First-principles data

clean monoclinic ZrO₂(001) surface, surface Zr atom (bonded to 5 O; 0.9 Å below the surface's top heavy atom; one of 4 alike)
functional: r²SCAN ΔSCF on r²SCAN+rVV10 geometries
remark: its lab check passed, but had no case like this; the surface is metastable, as it has a lower form; its calibration, in a metal, may not carry over; less sure for a transition metal in a compound
Zr 3d5/2 photoelectron peak position on a vacuum-referenced binding-energy scale calibrated with one experimental line: 187.20 eV